Simulation summary

- slab model of the antipolar orthorhombic Pbca Hf$_{0.5}$Zr$_{0.5}$O$_2$ (010) surface (free-standing, 6 cation layers), clean film at a biaxial strain of +1.5%, Hf planes alternating with Zr planes, indexed to a 10.0 × 5.2 × 5.1 Å bulk cell: LDA on r²SCAN+rVV10 geometries (remark: not checked against measurements) surface energy per unit area (mean of both faces, relative to the equally strained crystal) 1.77 J/m^2, relative energy (unstrained monoclinic P21/c bulk taken as zero) 547.6 meV per cation, excess energy of the equally strained parent bulk over the zero-strain bulk monoclinic polymorph (P21/c) 66.9 meV per cation, absolute difference in E$_{vac}$ between the top and bottom surfaces 0.03 eV
- substrate-free ZrO$_2$ film 5 cation layers thick, cut parallel to the (101) plane of the tetragonal P42/nmc crystal, hkl relative to a 3.6 Å × 3.6 Å × 5.2 Å cell, unpassivated: PBEsol on r²SCAN+rVV10 geometries (remark: not checked against measurements) surface energy per unit area (mean of both faces) 1.19 J/m^2, relative energy ΔE referenced to monoclinic P21/c bulk 416.7 meV per cation, ΔE$_{bulk}$ of the parent phase relative to the m-phase (P21/c) 78.7 meV per cation, absolute difference in E$_{vac}$ between the top and bottom surfaces 0.00 eV
- freestanding (001)-oriented monoclinic HfO$_2$ (P21/c) thin film with a thickness of 6 cation layers, after adsorption of 4 H$_2$O per 26 Å² on each of the two surfaces: HSE06 on r²SCAN+rVV10 geometries (remark: the same calculation in r2SCAN+rVV10 missed its lab check) surface energy per unit area (mean of both faces, relative to the crystal and free H2O at 0 K) -0.68 J/m^2, energy of adsorption on the initially bare film, per H$_2$O (negative when energetically favoured) -0.941 eV